Simulation summary

compound & symmetry & method & result \\
\hline
Ti4SiC2 & Cmcm & r2SCAN & crystallographic density D$_x$ 4.55 g cm⁻³; decomposition energy ΔE$_d$ (compound minus competing phases) 47 meV/atom; cohesive energy per atom 6.40 eV/atom; DOS at E$_F$ 0.43 per eV per atom \\
monoclinic CaGeN & C2/m, #12 & r2SCAN & crystallographic density D$_x$ 4.07 g cm⁻³; decomposition energy ΔE$_d$ (compound minus competing phases) 274 meV/atom; cohesive energy per atom 4.12 eV/atom \\
trigonal Mg$_2$ZnAs$_2$ & P3m1, #156 & r2SCAN+rVV10 & crystallographic density D$_x$ 4.44 g cm⁻³; decomposition energy ΔE$_d$ (compound minus competing phases) 4 meV/atom; cohesive energy per atom 2.89 eV/atom \\
rhombohedral Bi$_2$MgSnO$_6$ & R3, #146 & r2SCAN & crystallographic density D$_x$ 8.17 g cm⁻³; decomposition energy ΔE$_d$ (compound minus competing phases) 31 meV/atom; cohesive energy per atom 4.44 eV/atom \\
tetragonal Sc$_4$AsS$_3$ & I4/mmm, #139 & r2SCAN+rVV10 & crystallographic density D$_x$ 3.99 g cm⁻³; decomposition energy ΔE$_d$ (compound minus competing phases) 9 meV/atom; cohesive energy per atom 5.67 eV/atom; DOS at E$_F$ 0.44 per eV per atom \\
orthorhombic ScMg$_2$Al & Pmmm, #47 & r2SCAN & crystallographic density D$_x$ 2.44 g cm⁻³; decomposition energy ΔE$_d$ (compound minus competing phases) 39 meV/atom; cohesive energy per atom 2.96 eV/atom; DOS at E$_F$ 0.43 per eV per atom \\
monoclinic NaIr(SO$_4$)$_2$ & C2/m, #12 & r2SCAN+rVV10 & crystallographic density D$_x$ 4.75 g cm⁻³; decomposition energy ΔE$_d$ (compound minus competing phases) -4 meV/atom; cohesive energy per atom 4.56 eV/atom \\
Cu2BeSnS4 & I-42m & r2SCAN & crystallographic density D$_x$ 4.34 g cm⁻³; decomposition energy ΔE$_d$ (compound minus competing phases) 26 meV/atom; cohesive energy per atom 3.94 eV/atom \\
hexagonal ScMgIn & P6$_3$/mmc, #194 & r2SCAN & crystallographic density D$_x$ 4.62 g cm⁻³; decomposition energy ΔE$_d$ (compound minus competing phases) -2 meV/atom; cohesive energy per atom 3.10 eV/atom; DOS at E$_F$ 0.20 per eV per atom \\
SrMg2(PO4)2 & P-3 & r2SCAN & crystallographic density D$_x$ 2.91 g cm⁻³; decomposition energy ΔE$_d$ (compound minus competing phases) 24 meV/atom; cohesive energy per atom 5.60 eV/atom \\
monoclinic GaAl(PO$_4$)$_2$ & C2, #5 & r2SCAN & crystallographic density D$_x$ 2.78 g cm⁻³; decomposition energy ΔE$_d$ (compound minus competing phases) 8 meV/atom; cohesive energy per atom 5.57 eV/atom \\
orthorhombic Nd$_2$Co$_3$Al$_9$ & Cmcm, #63 & r2SCAN & crystallographic density D$_x$ 5.21 g cm⁻³; decomposition energy ΔE$_d$ (compound minus competing phases) 24 meV/atom; DOS at E$_F$ 0.45 per eV per atom \\